DFT results

Task: estimate the hybrid DFT (HSE06) result for the F_i defect in m-zirconium oxide (net spin 1 μB at charge 0 and 0 μB at charge -1, in a metastable form at charge -1).
Answer: mass-weighted lattice relaxation ΔQ between the 0 and -1 charge states 3.45 amu^½ Å and max. atomic displacement, 0/-1 0.34 Å

Task: estimate the rev-vdW-DF2 result for the reaction AlH(Cp)* → AlH* + (Cp)* on Al/Ni-terminated NiAl(110) (remark: this method puts whole depositions too far uphill).
Answer: energy of reaction with all species adsorbed separately 0.26 eV

Task: estimate the r2SCAN+rVV10 result for the etch step (*Si)GeH2(OH) + HF(g) → *SiH + GeH2F(OH)(g) (HF breaking the last Ge-Si back bond) on Si(111), with one H on each top Si atom (1.15 nm² cell) (remark: not checked against measurements).
Answer: E_ads of the reactant prior to reaction (more negative = stronger binding) -0.56 eV, reaction energy ΔE = E(separated products) − E(separated reactants) -0.28 eV, ΔE_rxn (separated reactants → adsorbed products, before desorption) -0.48 eV and desorption energy of the volatile product 0.19 eV

Q: What does PBEsol ΔSCF on r2SCAN+rVV10 geometries give for an O atom (bonded to C, and to Ir of the surface) of intact adsorbed acetic acid on Ir(111), with a quarter layer of O in fcc hollows (2×2) (coverage 0.98 per nm²) (remark: at best metastable, as a reacted form is lower)?
A: The O 1s XPS peak position on a Fermi-referenced binding-energy scale calibrated with one measured line is 532.06 eV.

Q: What does DD-RSH-CAM give for Mn on Y's site in cubic Y2O3 (space group Ia-3) (on the 8a site with 6 O neighbours at a mean 2.28 Å) (remark: this charge state isn't settled)?
A: The distance between Mn and its nearest neighbor O in the +4 charge state is 1.80 Å, the Mn displacement from the ideal lattice site, charge state +4 is 0.41 Å, the distance between Mn and its nearest neighbor O in the +1 charge state is 1.99 Å, the Mn displacement from the ideal lattice site, charge state +1 is 0.00 Å, the distance between Mn and its nearest neighbor O in the 0 charge state is 2.01 Å and the Mn displacement from the ideal lattice site, charge state 0 is 0.00 Å.

Q: What does ωB97X-D3(BJ) give for gaseous InCl2(NC4H8)⁻ (doublet, anion of: dichloro(pyrrolidino)indium)?
A: The net atomic charge of indium in the Hirshfeld scheme is 0.27 e, the partial charge per Cl atom (Hirshfeld) is -0.43 e, the Hirshfeld charge on the pyrrolidino ligand is -0.40 e, the Hirshfeld ρs(In) is 0.62, the Hirshfeld atomic spin population of each Cl is 0.09 and the Hirshfeld spin population on the pyrrolidino ligand is 0.20.

Q: What does r2SCAN + Landauer transport give for Co at the Σ13 (320)[001] symmetric tilt grain boundary in fcc Cu (substituting for Cu, 4.34 solute atoms per nm²) (remark: this method missed its lab check on pure metals' clean boundaries; the solute hardly binds there; the solute's site lies off the boundary plane; the functionals differ widely on the added resistance; what a magnetic solute adds depends strongly on the functional; may not be converged)?
A: The specific resistance of the spin-up channel is 0.244 fΩ m² and the specific resistance for spin-down electrons is 0.391 fΩ m².

Task: estimate the r2SCAN ΔSCF on r2SCAN+rVV10 geometries result for an O atom (in Cl2MoO2; bonded to Mo, and to 3 Al of the surface; one of 2 alike) of reacted MoO2Cl2 (split into ClMo (on Al), 2 × O (on Al) and Cl (on Al)) on bare Al(111) (coverage 0.91 per nm²) (remark: its lab check passed, but had no case like this; other products may be lower).
Answer: O 1s XPS peak position on a Fermi-referenced binding-energy scale calibrated with one measured line 531.18 eV